Computed values

alpha-Al2O3 (R-3c), Cr on Al's site, charge -1, spin 2, about C1 symmetry, nucleus: Al with 6 O at 1.81 to 1.99 Å, 3.2 Å from the atom with the most spin | HSE06 (remark: the isotropic part lacks core polarization) | smallest-magnitude principal value of the ²⁷Al hyperfine tensor: 2.17 MHz | intermediate-magnitude principal component of A(²⁷Al): 2.29 MHz | principal ²⁷Al hyperfine coupling of largest magnitude: 4.14 MHz
cristobalite-like GeSe<sub>2</sub> (I-42d), Ti in an interstitial position | G0W0 from r2SCAN + r2SCAN+rVV10 relaxation energies (remark: a lower state may be missing; less sure for a partly filled d or f shell; a charge may not be stable; not converged with the cell's size; not checked against measurements) | triple acceptor level (3−/2−) above E<sub>v</sub>: 2.52 eV
interfacial Zn at coincident Ru(0001)/TaN(0001) (WC type, Ta-terminated), most compressed Ru site substituted (one solute per 1.01 nm²), 16:13 commensurate cells, misorientation 13.9°, TaN strains 2.2% and 2.2% | r2SCAN (remark: not checked against measurements; an idealized interface, with no sites tried inside the TaN) | E<sub>seg</sub> vs. substitutional solute in bulk Ru (E<sub>seg</sub> < 0: segregation favored): -0.14 eV
sixfold-coordinated site on ScF<sub>3</sub>(100), reaction Sc* + F* + HNMe2(g) → Sc(NMe2)* + HF(g) at a top Sc atom (originally bonded to 6 F), 1.62 nm² surface cell | RPBE//r2SCAN+rVV10 (remark: not checked against measurements) | ΔE of ligand uptake: 1.74 eV
m-HfO<sub>2</sub>, P in an interstitial position, charge state +3 | PBEsol | smallest eigenvalue of the on-site force-constant matrix of P: 32.5 eV/Å² | P self-force constant in the principal direction of intermediate stiffness: 38.9 eV/Å² | on-site IFC of P (stiffest axis): 46.2 eV/Å²
Rh in place of one Ti atom in the top plane of the Si/Ti-terminated C54-TiSi2(131) surface, axes a < b < c | BEEF-vdW on rescaled rev-vdW-DF2 geometries (remark: the same calculation in rev-vdW-DF2 missed its lab check on pure metals) | Rh_Ti defect formation energy with chemical potentials from solid Rh and solid Ti: -0.95 eV | energy of segregation from the corresponding site 4.6 Å deep to this site (negative if favorable): -1.27 eV
reaction C2* → 2 C* on Si-terminated HfSi(210) (axes b < c < a) | rev-vdW-DF2 (remark: not checked against measurements; the surface itself rearranges) | reaction energy E<sub>rxn</sub>, non-interacting separate adsorbates: 0.84 eV
amorphous In-Ga-O with In:Ga = 2:1, In atom (bonded to 6 O; to 5 O without the defect; 3.18 Å from the defect) at an O vacancy (charge +2; the missing O was bonded to 4 In; nearest metals In at 2.1 Å, In at 2.2 Å, In at 2.4 Å, In at 2.7 Å and In at 3.2 Å) | LAK on r2SCAN geometries (remark: such values missed their lab check, which had only other elements; a learned potential made the glass) | quadrupole coupling constant C_Q of ¹¹⁵In: -169 MHz
Nb<sub>2</sub>O<sub>5</sub> with an amorphous structure, reaction Nb-O + CH3OH → Nb-OCH3 + H-O of one molecule with one Nb-O bond, one bond selected for low E<sub>TS</sub>, r = 2.05 Å, CN(attacked Nb) = 6 O, CN(leaving O) = 2 Nb, θ(Nb–O–Nb) = 135° | rev-vdW-DF2 on r2SCAN+rVV10 geometries (remark: not checked against measurements; a learned potential made the glass; the search is unsure in glasses with a metal) | pre-reactive complex energy relative to the separated reactants (free molecule and empty glass): -0.68 eV
IrSi (Pnma), Rh at the Si position, chemical-potential range limited by precipitation of the pure elements or by vacancies forming spontaneously, without other compounds as competing phases | r2SCAN (remark: not checked against measurements) | solution energy of Rh under Ir-rich conditions, relative to bulk Rh: 1.72 eV | solution energy of Rh under Si-rich conditions, relative to bulk Rh: 3.18 eV
LaAlO<sub>3</sub> with an amorphous structure, reaction La-O + H2 → La-H + H-O of one molecule with one La-O bond, lowest-lying among such bonds considered | r2SCAN+rVV10 (remark: this method missed its lab check on reaction energies; a learned potential made the glass; the search is unsure in glasses with a metal; the attacked bond doesn't fully break) | reaction energy relative to the gas-phase molecule and the pristine glass (negative = exothermic): -0.21 eV
gaseous Ir(MeCp)(cod), name: (1,5-cyclooctadiene)(methylcyclopentadienyl)iridium | G0W0@ωB97X-D3(BJ)//ωB97X-D3(BJ) (remark: not checked against measurements) | binding energy of occupied level 1, counted from the highest, with levels of like energy grouped: 7.1 eV | binding energy of occupied level 2, counted from the highest, with levels of like energy grouped: 7.5 eV | binding energy of occupied level 3, counted from the highest, with levels of like energy grouped: 7.9 eV | binding energy of occupied level 4, counted from the highest, with levels of like energy grouped: 8.6 eV | binding energy of occupied level 5, counted from the highest, with levels of like energy grouped: 8.6 eV | binding energy of occupied level 6, counted from the highest, with levels of like energy grouped: 9.5 eV
SiClF<sub>3</sub>(a) → SiClF<sub>2</sub>(a) + F(a) on Ti<sub>5</sub>Si<sub>3</sub>(0001)-Si/Ti | r2SCAN+rVV10//rev-vdW-DF2 (remark: the same calculation in rev-vdW-DF2 missed its lab check; run without spin, with rev-vdW-DF2's change with spin added; the program warned about an electronic state; the barrier may be too low, as DFT didn't follow the whole path) | activation energy from the adsorbed reactant: 0.19 eV | apparent activation energy relative to the gas-phase reactant: -1.80 eV
Cu (Fm-3m), Mn_Cu–Ti_Cu defect pair, cell with 108 lattice sites, actual separation 4.40 Å, nominal site separation 4.37 Å, 2 mutual host neighbours | r2SCAN (remark: this method missed its lab check on indium's pairs in Cu and Ag) | E<sub>bind</sub> (> 0 attractive, < 0 repulsive): 0.025 eV
amorphous In-Zn-O with In:Zn = 1:3, O atom (bonded to 1 In and 3 Zn; 3.87 Å from the defect) at an O vacancy holding two H (charge 0; as two H on metals; the missing O was bonded to 1 In and 3 Zn; nearest metals In at 2.0 Å, Zn at 2.1 Å, Zn at 2.1 Å, Zn at 2.3 Å and In at 3.3 Å) | HSE06 on r2SCAN geometries (remark: such values missed their lab check; a learned potential made the glass) | nuclear quadrupole coupling constant C_Q of ¹⁷O: -2.07 MHz
interstitial F in amorphous InGaZnO4 (cooled at 270 K/ps), mean over sites | DD-PBE0 (remark: a learned potential made the glass; not checked against measurements; a lower hop is often missed; one hop doesn't show how mobile it is) | lowest energy barrier for one F jump between sites at charge state -1: 0.96 eV